{"compound": "Hf2GaN", "space_group": "#194", "method": "r2SCAN", "lowest ω_opt(Γ) (< 0 if imaginary) [cm-1]": 58.65}
{"compound": "CoNi5", "space_group": "#189", "method": "r2SCAN", "lowest ω_opt(Γ) (< 0 if imaginary) [cm-1]": 137.3}
{"compound": "indium sulfide", "space_group": "#167", "system": "(10-10)-plane biaxial strain: +1%, cell clamped out of plane", "method": "PBEsol", "lowest ω_opt(Γ) (< 0 if imaginary) [cm-1]": 61.31}
{"compound": "CaMg2Cd3", "space_group": "#123", "method": "r2SCAN", "lowest ω_opt(Γ) (< 0 if imaginary) [cm-1]": 65.60}
{"compound": "C49 zirconium disilicide", "system": "+1.5% uniaxial deformation along [100]", "method": "PBEsol", "lowest ω_opt(Γ) (< 0 if imaginary) [cm-1]": 152.7}
{"compound": "AuZn4", "space_group": "Immm", "system": "on the lattice of AuAg4", "method": "MACE-MPA-0 (machine-learned potential)", "lowest ω_opt(Γ) (< 0 if imaginary) [cm-1]": -27.50}
{"compound": "zinc-blende magnesium telluride", "system": "-0.8% isotropic strain within the (001) plane", "method": "r2SCAN", "lowest ω_opt(Γ) (< 0 if imaginary) [cm-1]": 240.1, "κl,avg (300 K) [W/mK]": 17.82, "lattice thermal conductivity κ⊥ (normal to c) at 300 K [W/mK]": 17.37, "c-axis κ_lat at 300 K [W/mK]": 18.72, "average κL at 300 K (isotopically pure) [W/mK]": 18.84}
{"compound": "CrIr3", "space_group": "#221", "system": "-1.5% isotropic strain within the (110) plane", "method": "PET-OMat-S (machine-learned potential)", "lowest ω_opt(Γ) (< 0 if imaginary) [cm-1]": 111.8}
{"compound": "SO2", "space_group": "P212121", "system": "at 4 GPa", "method": "PET-OMat-S+D3(BJ) (machine-learned potential)", "lowest ω_opt(Γ) (< 0 if imaginary) [cm-1]": 73.57}
{"compound": "MoAgPt", "space_group": "#107", "method": "PET-OMAD-S (machine-learned potential)", "lowest ω_opt(Γ) (< 0 if imaginary) [cm-1]": 102.1}
{"compound": "AgInSn2", "space_group": "#123", "system": "applied [100]–[001] shear of +6.75%", "method": "PET-OMat-S (machine-learned potential)", "lowest ω_opt(Γ) (< 0 if imaginary) [cm-1]": 26.90}
{"compound": "Cd3Zn2STe4", "space_group": "#8", "system": "-2.4% isotropic strain within the (010) plane", "method": "HSE06", "lowest ω_opt(Γ) (< 0 if imaginary) [cm-1]": 33.33}
{"compound": "aluminum diboride", "space_group": "#191", "system": "+1% uniaxial deformation along [0001]", "method": "PBEsol", "lowest ω_opt(Γ) (< 0 if imaginary) [cm-1]": 290.2}
{"compound": "GeSi3C6", "space_group": "Cm", "system": "at 10 GPa", "method": "PET-OMAD-S (machine-learned potential)", "lowest ω_opt(Γ) (< 0 if imaginary) [cm-1]": 145.8}
{"compound": "hexagonal delafossite YCuO2", "system": "under 2.5 GPa pressure", "method": "r2SCAN", "lowest ω_opt(Γ) (< 0 if imaginary) [cm-1]": 32.63, "κl,avg (300 K) [W/mK]": 18.26, "lattice thermal conductivity κ⊥ (normal to c) at 300 K [W/mK]": 17.34, "c-axis κ_lat at 300 K [W/mK]": 20.10, "average κL at 300 K (isotopically pure) [W/mK]": 18.51}
{"compound": "Cu4TiTe4", "space_group": "#121", "method": "r2SCAN", "lowest ω_opt(Γ) (< 0 if imaginary) [cm-1]": 63.63, "mean high-frequency relative permittivity": 11.86, "directionally averaged long-wavelength refractive index": 3.444}
{"compound": "silicon tetrabromide", "space_group": "#121", "method": "r2SCAN+D3(BJ)", "lowest ω_opt(Γ) (< 0 if imaginary) [cm-1]": 38.61}
{"compound": "Ba4GeS5", "space_group": "#79", "system": "under 2 GPa pressure", "method": "r2SCAN", "lowest ω_opt(Γ) (< 0 if imaginary) [cm-1]": -73.53, "mean high-frequency relative permittivity": 5.282, "directionally averaged long-wavelength refractive index": 2.298, "extraordinary minus ordinary refractive index": -0.135}
{"compound": "Rh2ZnGe", "space_group": "#123", "method": "PBEsol", "lowest ω_opt(Γ) (< 0 if imaginary) [cm-1]": 99.91}
{"compound": "BaSrCa2Ge2", "space_group": "#31", "method": "SevenNet-l3i5+D3(BJ) (machine-learned potential)", "lowest ω_opt(Γ) (< 0 if imaginary) [cm-1]": 50.69}
{"compound": "TiTaS3Se", "space_group": "#156", "system": "at the lattice parameters of HfTaS3Se", "method": "rVV10", "lowest ω_opt(Γ) (< 0 if imaginary) [cm-1]": 23.35}
{"compound": "dicobalt nitride", "space_group": "#58", "method": "HSE06", "lowest ω_opt(Γ) (< 0 if imaginary) [cm-1]": 153.0}
{"compound": "AgZn2GaSe4", "space_group": "#121", "system": "+2.4% uniaxial deformation along [110]", "method": "PET-OMat-S+D3(BJ) (machine-learned potential)", "lowest ω_opt(Γ) (< 0 if imaginary) [cm-1]": 38.54}
{"compound": "AlB4N5", "space_group": "Imm2", "method": "PBEsol", "lowest ω_opt(Γ) (< 0 if imaginary) [cm-1]": 292.5, "mean high-frequency relative permittivity": 4.759, "κl,avg (300 K) [W/mK]": 199.5, "average κL at 300 K (isotopically pure) [W/mK]": 226.5, "directionally averaged long-wavelength refractive index": 2.182}